DFT results

otherwise H-terminated diamond(110), reaction NH2* → NH* + H* (decomposition of an adsorbed fragment; the group's H moves to a surface C atom that is bonded to its site) at two bonded surface atoms (C-NH2 and bare C), 1.07 nm² cell by rev-vdW-DF2//r2SCAN+rVV10 (remark: not checked against measurements) => ΔEr -0.01 eV
clean (1-102) face of α-phase Al₂O₃, etch step *AlF + HF(g) → *AlF-F + H (on 1 O), where F is shared with Al (HF splitting its H-F bond; once the site has reacted with 1 HF), 1.22 nm² cell by r2SCAN+rVV10 => outward dipole difference per cell, μ_final − μ_initial, between the surfaces after and before the step, with any gaseous product desorbed 0.15 e Å